According to PBEsol on r2SCAN+rVV10 geometries, perovskite SrHfO3 with 2 Hf replaced by Sn in a supercell of 8 formula units (one quasi-random cell, stress-free, space group P21/m, pseudocubic axes a ≤ b ≤ c) (remark: not checked against measurements) has a mean Born effective charge Z*_aa of Hf of 5.71 e, an average Born effective charge of Hf along the b axis of 5.63 e, a mean Hf Born charge Z* parallel to the c axis of 5.60 e, a mean Born effective charge Z*_aa of O of -2.62 e, an average Born effective charge of O along the b axis of -2.62 e and a mean O Born charge Z* parallel to the c axis of -2.62 e.